DFT results

a (010)-oriented Ga(SH)S surface (Pca21) was studied in r2SCAN+rVV10, where its ionization potential (semilocal DFT) equals 6.54 eV and its E_vac − E_CBM (semilocal DFT) equals 3.72 eV.
Within r2SCAN+rVV10, a (10-1)-oriented AlPO4 surface (P21) (atoms: as cut, against: water) is found to have an ionization potential (semilocal DFT) of 6.99 eV and an E_vac − E_CBM (semilocal DFT) of 0.75 eV.
Within r2SCAN meta-GGA, a (100)-oriented BaSrMgTeO6 surface (F-43m) (remark: from the mean of two faces 1.7 eV apart; about 0.9 eV less on a face of like energy) is found to have an ionization potential (semilocal DFT) of 5.32 eV and an E_vac − E_CBM (semilocal DFT) of 2.02 eV.
The (001) surface of Cs2Zn3SnP4 (Ibam) (against: CdTe) was studied in r2SCAN+rVV10, where its ionization potential (semilocal DFT) equals 1.68 eV and its E_vac − E_CBM (semilocal DFT) equals 1.21 eV.
The (110) surface of SrSnGeO5 (P-1) was studied in r2SCAN+rVV10, where its ionization potential (semilocal DFT) equals 7.06 eV and its E_vac − E_CBM (semilocal DFT) equals 3.75 eV.
a (100)-oriented pyrite-type MgTe2 surface was studied in r2SCAN meta-GGA, where its ionization potential (semilocal DFT) equals 5.31 eV and its E_vac − E_CBM (semilocal DFT) equals 3.90 eV.
The (010) surface of Nd2S3 (Pnma) (atoms: as cut, against: water) was studied in r2SCAN+rVV10 (remark: 4f levels left out), where its ionization potential (semilocal DFT) equals 4.21 eV, its E_vac − E_CBM (semilocal DFT) equals 3.29 eV, its CBM energy above the H⁺/H₂ level at pH 7 (non-hybrid DFT) equals 0.74 eV, its energy of the water oxidation level at pH 7 relative to the valence band maximum with a nonhybrid functional equals -1.05 eV and its lower of the HER and OER driving forces at pH 7 without a hybrid functional equals -1.05 eV.
a (21-34)-oriented La3YO6 surface (R-3) was studied in r2SCAN meta-GGA, where its ionization potential (semilocal DFT) equals 4.75 eV and its E_vac − E_CBM (semilocal DFT) equals 0.43 eV.
a (0001)-oriented palmierite-type Ba3Nb2O8 surface (R-3m) (atoms: as cut) was studied in r2SCAN meta-GGA, where its ionization potential (semilocal DFT) equals 3.92 eV and its E_vac − E_CBM (semilocal DFT) equals -1.35 eV.
Within r2SCAN+rVV10, the (100) surface of CaNb2O6 (Fm-3m) (atoms: as cut) is found to have an ionization potential (semilocal DFT) of 5.87 eV and an E_vac − E_CBM (semilocal DFT) of 3.90 eV.
a (20-1)-oriented α-GaTe surface was studied in r2SCAN+rVV10, where its ionization potential (semilocal DFT) equals 4.92 eV and its E_vac − E_CBM (semilocal DFT) equals 3.62 eV. Experimentally, GaTe (C2/m) has an ionisation energy of 4.95 eV.
a (11-20)-oriented ilmenite-type ZnTiO3 surface was studied in r2SCAN+rVV10, where its ionization potential (semilocal DFT) equals 7.63 eV and its E_vac − E_CBM (semilocal DFT) equals 4.16 eV.
Within r2SCAN+rVV10, the (011) surface of LiBaYTe3 (Cmcm) (atoms: as cut) is found to have an ionization potential (semilocal DFT) of 4.83 eV and an E_vac − E_CBM (semilocal DFT) of 3.60 eV.
Within r2SCAN+rVV10, a (100)-oriented Li2MgGeTe4 surface (I-4) (against: CdTe) is found to have an ionization potential (semilocal DFT) of 5.48 eV and an E_vac − E_CBM (semilocal DFT) of 4.10 eV.
a (10-10)-oriented Sc2MoO6 surface (P321) was studied in r2SCAN+rVV10, where its ionization potential (semilocal DFT) equals 8.41 eV and its E_vac − E_CBM (semilocal DFT) equals 5.73 eV.
Within r2SCAN meta-GGA, a (100)-oriented ZrSi2O6 surface (C2/c) (against: InP) is found to have an ionization potential (semilocal DFT) of 8.76 eV and an E_vac − E_CBM (semilocal DFT) of 3.17 eV.
a (100)-oriented Cs2NaAlP2 surface (Ibam) was studied in r2SCAN+rVV10 (remark: a learned potential puts a cut that couldn't be used 0.11 J/m² lower), where its ionization potential (semilocal DFT) equals 2.33 eV and its E_vac − E_CBM (semilocal DFT) equals 0.57 eV.
a (011)-oriented MgTeO4 surface (P21/c) was studied in r2SCAN+rVV10, where its ionization potential (semilocal DFT) equals 8.27 eV and its E_vac − E_CBM (semilocal DFT) equals 5.82 eV.
a (010)-oriented AlTaO4 surface (P2/c) was studied in r2SCAN+rVV10, where its ionization potential (semilocal DFT) equals 7.65 eV and its E_vac − E_CBM (semilocal DFT) equals 3.41 eV.
Within r2SCAN+rVV10, a (110)-oriented chalcopyrite-type BeSiP2 surface is found to have an ionization potential (semilocal DFT) of 5.77 eV and an E_vac − E_CBM (semilocal DFT) of 4.36 eV.
a (100)-oriented Sr3TiO5 surface (I4/mcm) was studied in r2SCAN+rVV10 (remark: the crystal distorts in a learned potential), where its ionization potential (semilocal DFT) equals 1.91 eV and its E_vac − E_CBM (semilocal DFT) equals -1.51 eV.
a (11-1)-oriented Ag3VO4 surface (C2/c) (atoms: as cut, against: SiC) was studied in r2SCAN meta-GGA, where its ionization potential (semilocal DFT) equals 5.36 eV and its E_vac − E_CBM (semilocal DFT) equals 3.95 eV.
Within r2SCAN+rVV10, a (110)-oriented B3 MgSe surface (atoms: as cut) is found to have an ionization potential (semilocal DFT) of 5.54 eV and an E_vac − E_CBM (semilocal DFT) of 2.22 eV.
Within r2SCAN+rVV10, a (0001)-oriented Bi(N3)3 surface (R-3) is found to have an ionization potential (semilocal DFT) of 7.33 eV and an E_vac − E_CBM (semilocal DFT) of 4.47 eV.